Calculated properties

When PdOs3Li3O8 (No. 166) is calculated with DFT (LDA), the DOS within ~0.4 eV of EF is 0.600 states/eV per atom, the near-EF spin polarization is -13.12 % and the highest spin magnetic moment among all atomic sites is 0.902 μB. We ran PBE+D3(BJ) on Ba2AuInCl8 (P4mm) (at 0.5 GPa) (remark: doubtful) and found that its DOS within ~0.4 eV of EF is 0.124 states/eV per atom. When MgGePb2N4 (No. 40) is calculated with DFT (r2SCAN), the DOS within ~0.4 eV of EF is 0.249 states/eV per atom. When ScB2As3 (No. 164) is calculated with r2SCAN+rVV10, the DOS within ~0.4 eV of EF is 0.496 states/eV per atom. We ran DFT-PBE on pyrite-type SiAs2 and found that its DOS within ~0.4 eV of EF is 0.185 states/eV per atom. When PtCo2RuSi8 (No. 10) is calculated with revTPSS, the DOS within ~0.4 eV of EF is 0.342 states/eV per atom. We ran DFT (LDA) on Ti2ZrHf3N6 (No. 12) and found that its DOS within ~0.4 eV of EF is 0.386 states/eV per atom. We ran DFT (LDA) on Fe5B2Si (No. 140) (-1.6% biaxial strain in the (001) plane) and found that its DOS within ~0.4 eV of EF is 0.914 states/eV per atom, its near-EF spin polarization is -40.27 % and its highest spin magnetic moment among all atomic sites is 1.840 μB.